Calculated properties

trigonal NaAsTeO6 (No. 163) was studied in r2SCAN meta-GGA, where its crystal density equals 4.78 g/cm3, its ΔE vs. competing phases equals -60 meV atom⁻¹ and its cohesive energy per atom equals 3.97 eV/atom.

The (201) surface plane of orthorhombic Ti3VC4 (No. 65) (sites: 1) was studied in RPA, on RPBE's structures, where its RPA adsorption energy of H equals -0.13 eV.